Computed values

* monoclinic Mg₂CdSnO₄ in #6, under 2 GPa: PBEsol+D3 (remark: doubtful: it relaxed to a cell whose proportions differ from the given one's by over 8%) harmonic mean of the directional hole effective masses 0.414 m_e
* aluminum arsenide (AlAs), (110) plane strained biaxially by +1.6%: GLLB-SC harmonic mean of the directional hole effective masses 0.278 m_e
* trigonal ordered Mg₀.₅Cd₀.₅Te in #156: optB88-vdW harmonic mean of the directional hole effective masses 0.296 m_e
* tetragonal In₅GaP₆ in #115: LDA harmonic mean of the directional hole effective masses 0.090 m_e
* orthorhombic W₂MoO₉ in #65, (010) plane strained biaxially by -4.5%: r²SCAN (remark: doubtful) harmonic mean of the directional hole effective masses 1.819 m_e
* rhombohedral BaTiO3 in R3m, +0.8% uniaxial strain along [0001]: GGA-PBEsol (remark: doubtful) harmonic mean of the directional hole effective masses 1.163 m_e
* monoclinic Ga₅AlP₅As in #8: LDA harmonic mean of the directional hole effective masses 0.224 m_e
* rhombohedral ordered ScAl₀.₅Ga₀.₅O₃ in #146, (0001) plane strained biaxially by +3.6%: LDA harmonic mean of the directional hole effective masses 0.922 m_e
* rhombohedral Sr₂HgB₂O₆ in #166, (0001) plane strained biaxially by -1%: GGA-PBEsol (remark: doubtful) harmonic mean of the directional hole effective masses 1.220 m_e
* NaLaZr2O6 in P4/mmm: LDA (remark: doubtful) harmonic mean of the directional hole effective masses 1.696 m_e
* tetragonal YSc₃In₃N₇ in #107: GGA-PBE (remark: doubtful: the gap is so narrow that the bands may be inverted) harmonic mean of the directional hole effective masses 0.367 m_e
* tetragonal Ba₃Sn₂TiO₉ in #123, (100) plane strained biaxially by -0.8%: r²SCAN (remark: doubtful) harmonic mean of the directional hole effective masses 1.846 m_e
* cubic sodium hexafluorobismuthate (NaBiF₆) in #225: rev-vdW-DF2 (remark: doubtful) harmonic mean of the directional hole effective masses 4.849 m_e
* SnPbSSe, 2D form, +1.5% in-plane biaxial strain: GLLB-SC harmonic mean of the directional hole effective masses 0.247 m_e
* orthorhombic ordered CdSe₀.₅S₀.₂₅Te₀.₂₅ in #25, uniaxial [100] strain of -1.5%: r2SCAN+D3(BJ) harmonic mean of the directional hole effective masses 0.487 m_e
* monoclinic ordered PbI₀.₂₅Cl₁.₇₅ in #6: LDA harmonic mean of the directional hole effective masses 1.553 m_e, isotropic shear modulus μ (Hill approximation) 13.50 GPa, VRH Young's modulus 35.72 GPa, Poisson's ratio (Hill) 0.323, longitudinal wave velocity of the polycrystalline aggregate 2.806 km/s
* monoclinic Sn₂OF₂ in #12, -2.25% axial strain along [001] at fixed cross-section: LDA (remark: doubtful: the k-points may have missed a band edge, or a crossing of bands) harmonic mean of the directional hole effective masses 0.825 m_e
* tetragonal ScInAlN₃ in #107: rSCAN harmonic mean of the directional hole effective masses 0.684 m_e
* monoclinic YScAl₂N₄ in #12: GGA-PBEsol harmonic mean of the directional hole effective masses 0.464 m_e, isotropic shear modulus μ (Hill approximation) 116.3 GPa, VRH Young's modulus 293.2 GPa, Poisson's ratio (Hill) 0.260, longitudinal wave velocity of the polycrystalline aggregate 8.654 km/s
* trigonal SnGe₂Se₂Te in #156: rev-vdW-DF2 (remark: doubtful) harmonic mean of the directional hole effective masses 0.171 m_e
* In2SiO5 in Pnma: LDA harmonic mean of the directional hole effective masses 3.810 m_e
* rhombohedral MnSbS₃ in #148: vdW-DF-C09 (remark: doubtful: the gap is so narrow that the bands may be inverted) harmonic mean of the directional hole effective masses 0.975 m_e
* antimony sulfide (Sb₂S₃), 2D form, uniaxially strained in-plane by +2%, normal to a shortest lattice vector, remaining dimensions unchanged: r²SCAN (remark: doubtful: the k-points may have missed a band edge, or a crossing of bands) harmonic mean of the directional hole effective masses 1.492 m_e
* orthorhombic scandium tantalate (ScTaO₄) in #65: GGA-PBEsol harmonic mean of the directional hole effective masses 2.103 m_e